compound  symmetry  case  theory  remark  result
Ge at the Σ5 (210)[001] symmetric tilt grain boundary in fcc Ir  -  substituting on the most open Ir site, one solute atom per 0.83 nm²  DFT-r2SCAN  this method missed its lab check  segregation energy from a substitutional site in bulk Ir (negative if bound) -0.26 eV
CuBe  Pm-3m  shear plane (110), shear direction [1-11], remaining stresses zero  DFT-r2SCAN  the structure may change to another form before the highest stress  true shear stress (at 20.1% shear strain) 5.17 GPa; true shear stress (at 21% shear strain) 5.13 GPa; true shear stress (at 24.5% shear strain) 5.28 GPa; true shear stress (at 26.2% shear strain) 5.49 GPa; true shear stress (at 28% shear strain) 5.34 GPa
bare Ta(110)  -  reaction TiCl3* → TiCl2* + Cl* (further dissociation; following TiCl4 → TiCl3* + Cl*; the grafted Ti is bonded to four Ta of the surface), 1.23 nm² cell  rev-vdW-DF2//r2SCAN+rVV10  not checked against measurements; its electronic state is in doubt  reaction energy -0.01 eV
amorphous 2:1:2 indium-gallium-zinc oxide  -  O atom (bonded to 2 In and 1 Zn at 1.92 to 2.14 Å), no defects, quench #6  r2SCAN with semicore states  such values missed their lab check; a learned potential made the glass  quadrupole coupling C_Q of ¹⁷O 4.50 MHz
β-Si3N4(10-10) with 4.5 NH2 and 4.5 NH per nm²  -  etch step (*N)2SiF2 + HF(g) + HF(g) → (*N)SiF3 + *NH + HF(g) (HF breaking the Si-N back bond, with a second HF as the proton's relay; once the site has reacted with 1 HF), 1.32 nm² cell  r2SCAN+rVV10  a proton is already shared or passed in the adsorbed state  zero-point correction to the activation barrier (from the adsorbed state) -0.03 eV; zero-point correction to the co-adsorption energy of both molecules before reaction 0.18 eV
stibnite antimony sulfide  Pnma  substitutional Bi on the S site, Wyckoff position 4c, coordinated by 3 Sb at an average distance of 2.75 Å  r2SCAN+rVV10  -  distance from the Bi atom to its nearest neighbour, S (charge +7) 2.51 Å; displacement of the Bi atom from the lattice site (charge +7) 0.63 Å; distance from the Bi atom to its nearest neighbour, S (charge +5) 2.54 Å; displacement of the Bi atom from the lattice site (charge +5) 1.63 Å; distance from the Bi atom to its nearest neighbour, S (charge +3) 2.56 Å; displacement of the Bi atom from the lattice site (charge +3) 1.65 Å
perovskite-phase SrHfO3 with 1 lanthanum and 1 lithium co-substituted for strontium in every 8 formula units  -  lowest-energy configuration found, zero stress, space group Pm, pseudocubic axes a ≤ b ≤ c, single-domain response at 0 K and constant strain  DFT (LDA)  the same calculation in r2SCAN+rVV10 missed its lab check  mean static permittivity 27.4; static permittivity along a 31.2; static permittivity along b 25.9; static permittivity along c 25.0
fluorinated monoclinic HfO2(-111), with 18.3 F per nm²  -  one impact of a neutral 50 eV Ne atom, incident along the normal, on a line that passes 1.14 Å from F 1.0 Å above the top and 1.30 Å from Hf 0.5 Å below the top, slab at 0 K, depths below the host's highest atom, negative above it  r2SCAN molecular dynamics  one trajectory, not a mean  kinetic energy of the slab (at 0.6 fs) 0.00 eV; kinetic energy of the slab (at 3.6 fs) 0.00 eV; kinetic energy of the slab (at 6.6 fs) 0.03 eV; kinetic energy of the slab (at 9.7 fs) 1.38 eV; kinetic energy of the slab (at 13.1 fs) 6.53 eV; kinetic energy of the slab (at 16.5 fs) 7.29 eV
MgF2(110)  -  reaction Mg(C2H5)2* → Mg vacancy + Mg(C2H5)2(g) at a top Mg atom (originally bonded to 5 F), 1.58 nm² cell  HSE06-D3(BJ)//r2SCAN+rVV10  not checked against measurements  desorption energy of the etch product 3.13 eV
polar orthorhombic (Pca21) ZrO2  -  (011) film, ε_biax = +3%, homogeneous ferroelectric switching, oxygen-crossing path, Pbcm intermediate structure  r2SCAN+rVV10  not checked against measurements  switching barrier 131.5 meV per formula unit; spontaneous polarization (half the charge switched along c) 73.1 μC/cm²; spontaneous polarization (normal to the film) 50.1 μC/cm²
amorphous 3:2:1 indium-gallium-zinc oxide  -  O atom (bonded to 3 In; 3.78 Å from the defect) at an O vacancy holding two H (charge +2; as one H on metal and a hydroxyl; the missing O was bonded to 2 In, 1 Ga and 1 Zn; nearest metals Zn at 1.8 Å, Ga at 1.9 Å, In at 2.8 Å, In at 2.8 Å and In at 3.2 Å)  DFT-r2SCAN  not checked against measurements; a learned potential made the glass; without the cell's charged background, about 0.2 eV higher per unit of positive charge; with the core hole its sign may differ  initial-state O 1s binding-energy shift (relative to its element's mean in the defect-free film) 0.20 eV; initial-state O 1s binding-energy shift (relative to the same atom without the defect) 0.26 eV
amorphous In-Ga-Zn oxide (In:Ga:Zn = 3:1:1)  -  O atom (bonded to 1 In and 2 Ga at 1.86 to 2.05 Å), defect-free, quenched sample 7  LAK on r2SCAN geometries  such values missed their lab check; a learned potential made the glass  quadrupole coupling C_Q of ¹⁷O 5.81 MHz
the aqueous oxidation of the Si-Si bond of SiH3-SiH3 (a cluster model of silicon) by H2O2  -  2 further explicit waters, etchant at 1 mol/L, multistep oxidation  DLPNO-CCSD(T)/CBS//B3LYP-D4 plus ωB97M-V/SMD solvation  this method missed its lab check  Gibbs energy of the reactant complex relative to the separated reactants (25 °C) 30.0 kJ/mol; Gibbs energy of the first transition state relative to the separated reactants (Si-O forms, 25 °C) 127.6 kJ/mol; Gibbs energy of the intermediate relative to the separated reactants (with the bond whole, 25 °C) 122.6 kJ/mol; Gibbs energy of the second transition state relative to the separated reactants (Si-O forms, Si-Si breaks and O-O breaks, 25 °C) 123.2 kJ/mol; Gibbs energy of the product complex relative to the separated reactants (25 °C) -487.2 kJ/mol
near-interface V_O plus H for Al2O3 on In-terminated InP(001)  -  0.1 Å into the amorphous Al2O3 from interface 1, the upper cation-terminated (001) face of InP against Al2O3  DFT-HSE06  one site in one model  net spin moment (charge state 0) 1 μB; length of the H atom's shortest bond, to Al (charge state 0) 1.704 Å; intrinsic atomic orbital (IAO) charge of the H atom (charge state 0) -0.21 e; largest Hirshfeld spin of one atom, on In (charge state 0) 0.45 μB
α-cristobalite SiO2(101) with 4.9 Q3 silanols (single Si-OH) per nm²  -  reaction O-H* + ReF6 → O-ReF5* + HF (first ligand exchange), 1.63 nm² supercell  transition-state theory on r2SCAN+rVV10  this method missed its lab check on barriers  log10 of the rate constant of crossing the barrier in s⁻¹ (from the adsorbed state, 300 °C) 6.4; log10 of the rate constant of crossing the barrier in s⁻¹ (from the adsorbed state, 400 °C) 7.0
N vacancy with added S near the SiO2–Si3N4 interface  -  a-SiO2 side of interface 1, d = 1.1 Å  TASK  one site in one model; the same calculation in HSE06 missed its lab check  transition level above valence band of amorphous Si3N4 (+1/-1) 2.37 eV